First-principles data

[GGA-PBEsol] Sr2TiRuO6 in I4/m: a-axis length = 5.504 Å, c = 7.821 Å